Calculated properties

- Pd2AuSi4 [R-3m, #166], V_{Pd}^0, 28-atom cell, from the pure elements: r2SCAN E_f 1.7 eV
- BaPd4SnP2 [P4/mmm, #123], V_{Pd}^0, 32-atom cell, from the pure elements: optB88-vdW (remark: doubtful: it includes the strain energy of another functional's geometry) E_f 0.8 eV
- VNi [P4/nmm, #129], Ni_{V}^0, 32-atom cell, Ni-rich: PBEsol E_f 0.4 eV
- In4GaB2As7 [Imm2, #44], V_{B}^0, 28-atom cell, from the pure elements: PET-MAD-S 1.6+D3(BJ) (machine-learned potential) E_f 0.4 eV
- SrY2Ni4Ga2 [C2/m, #12], V_{Ni}^0 (9-fold site), 27-atom cell, from the pure elements: PBEsol E_f 1.5 eV
- MgYPt6 [P4/mmm, #123], Pt_{Mg}^0, 32-atom cell, from the pure elements: PBEsol E_f 2.7 eV
- Pd2Ag7 [P-62m, #189], V_{Ag}^0 (13-fold site), 27-atom cell, Ag-rich: PET-OMat-S (machine-learned potential) E_f 1.1 eV
- MgScAu4Zn2 [R-3m, #166], Au_{Zn}^0, 32-atom cell, from the pure elements: r2SCAN E_f -0.1 eV
- Sn4S5 [I4/m], neutral H interstitial, 36-atom cell, S-rich: PBEsol E_f -0.1 eV
- LiVF6 [C2/m, #12], He_{i}^0, 32-atom cell, from the pure elements: r2SCAN E_f 0.2 eV
- NaSeAsS [Cc, #9], O_{i}^0, 32-atom cell, from the pure elements: LDA (remark: doubtful: it includes the strain energy of another functional's geometry) E_f -1.3 eV
- BaSrGa2Al2 [P4mm, #99], V_{Ga}^0 (site 2 of 2), 24-atom cell, from the pure elements: PBEsol E_f 1.9 eV